Simulation summary

(101)-oriented alpha-cristobalite SiO2 with a silanol number of 4.9 OH/nm2 (all single silanols), reaction O-GaMe2* + N2O → O-GaMe(OMe)* + N2 (oxidant's insertion; following O-H* + GaMe3 → O-GaMe2* + CH4; the grafted Ga is bonded to one O and one OH of the surface), in-plane supercell area of 1.63 nm²; r²SCAN+rVV10; d(Ga–O) of the new bond in the product: 1.82 Å; d(C–O) of the new bond in the product: 1.42 Å